Calculated properties

monoclinic HfO2 in P21/c, Pd on Hf's site, charge -1, spin 1/2, about C1 symmetry, nucleus: Hf with 7 O at 1.99 to 2.30 Å, 3.92 Å from the atom with the most spin by r²SCAN on HSE06 geometries => local spin population from Voronoi analysis 0.009 electrons
Pt2Al3 in P-3m1, free-standing 0.44 nm thick (10-10) film, 4 atomic layers, both faces Al-terminated, 300 K, current along [1-210] by RPBE on rescaled r²SCAN geometries (remark: not checked against measurements) => ballistic conductance normalised to width 3.17 G₀/nm, specific ballistic conductance Gb/A 0.554 ×10¹⁵ S/m², conductance per unit cross section relative to bulk in the ballistic limit 1.17, CRTA conductivity divided by the bulk value at identical τ 0.854
a-WO3, reaction W-O + HCl → W-Cl + H-O of one molecule with one W-O bond, at one 1.76 Å bond picked for a low product, with the attacked W bonded to 5 O, and the leaving O to 2 W at an angle of 126° to the bond, in the product by r²SCAN+rVV10 (remark: a learned potential made the glass; its cells are open ones, with large voids; the molecule splits at another bond first) => Bader charge on the attacked W atom 2.95 e, net Bader charge on the departing O -1.32 e, q_Bader(Cl of the molecule) -0.51 e, QTAIM charge of the transferred H atom 0.64 e
Cu(P(CH3)3)Cp adsorbed on Cu(111) by detailed balance with unit sticking on optB88-vdW//rev-vdW-DF2 (remark: the same calculation in rev-vdW-DF2 missed its lab check on binding energies) => desorption rate constant at 200 °C, log10(k/s⁻¹) -2.2, desorption rate constant at 300 °C, log10(k/s⁻¹) 1.1, desorption rate constant at 400 °C, log10(k/s⁻¹) 3.4
rhodium (111) surface, bare before adsorption, with 5.4 × 10¹⁴ O atoms/cm² adsorbed, reaction O(g) → O(surface), 0.75 nm² cell by rev-vdW-DF2//r²SCAN+rVV10 (remark: r2SCAN+rVV10 missed its lab check; r2SCAN+rVV10's magnetism here may be an artefact) => average reaction energy from zero to this coverage -5.16 eV
CdTe (cadmium telluride), tin atom occupying a cadmium lattice site by DD-RSH-CAM => nearest-neighbour distance dNN of Sn (neighbour: Te), charge +2 2.78 Å, magnitude of the Sn displacement from its lattice site for defect charge +2 0.01 Å, nearest-neighbour distance dNN of Sn (neighbour: Te), charge +1 2.87 Å, magnitude of the Sn displacement from its lattice site for defect charge +1 0.03 Å
amorphous gallium zinc oxide with an atomic Ga:Zn ratio of 2:1, O atom (bonded to 2 Ga and 1 Zn at 1.82 to 1.98 Å) (the higher in coupling of 2 such), defect-free, quenched sample 8 by LAK on r²SCAN geometries (remark: such values missed their lab check; a learned potential made the glass) => C_Q(¹⁷O) 5.61 MHz
gas-phase oxidative addition Ir(EtCp)(CO) + H2O → IrH(EtCp)(OH)(CO) by ωB97M-V//ωB97X-D3(BJ) (remark: this method missed its lab check on activation energies; strong spin-orbit coupling is left out) => activation enthalpy ΔH‡ at 298 K for the singlet pathway from isolated reactants -29.3 kJ mol⁻¹
A-type lanthanum oxide, manganese interstitial by HSE06 (remark: a lower state may be missing; less sure for a partly filled d or f shell; r2SCAN misplaces the host's 4f levels; an unsure finite-size correction; the carriers may be the host's own; a charge may not be stable; the host's gap may be too narrow; this method missed its lab check) => (5+/4+) defect level above the top of the valence band 0.57 eV, (5+/4+) defect level below the bottom of the conduction band 4.66 eV
reaction Ru(PhEt)(chd)* → Ru(chd)* + PhEt* on Ru(0001) precovered with 7.5 CO per nm², 1.59 nm² cell, PhEt: ethylbenzene, chd: 1,3-cyclohexadiene by rev-vdW-DF2 (remark: DFT didn't follow the whole path; the saddle is mainly another motion than the bond's breaking) => transition-state Ru–C bond length for the bond being broken 2.15 Å, ν‡ (magnitude of the imaginary frequency, fixed slab) 34 cm-1, q_Bader(ads) at the TS 0.46 e, change in forward activation energy on including zero-point energy -0.08 eV
reaction Rh(C2H4)2* → Rh(C2H4)* + C2H4* on Al/Rh-terminated RhAl(110) precovered with 5.9 AlCl per nm², 1.01 nm² cell by harmonic transition-state theory on RPBE//rev-vdW-DF2 (remark: an adsorbed state may be short-lived; the barrier may be too high, as the path starts above the reactants' lowest state; the layer rearranges into a higher form than its reference, and a lower one may exist; the barrier may be too low, as DFT didn't follow the whole path) => base-10 logarithm of the per-site reverse rate constant in s⁻¹ at 300 °C and unit coverages -13.3
cubic yttrium oxide, yttrium vacancy adjacent to a nitrogen atom occupying an oxygen lattice site, charge -1, spin 1/2, on the Y site with 6 O at a mean 2.28 Å, about C1 symmetry, nucleus: Y with 6 O at 2.22 to 2.37 Å, 3.31 Å from the atom with the most spin by PBEsol on HSE06 geometries (remark: this charge is never the stable one; the isotropic part lacks core polarization) => isotropic part of the ⁸⁹Y hyperfine tensor -1.36 MHz, axial component b of the ⁸⁹Y hyperfine tensor (where A∥ = a + 2b) -0.46 MHz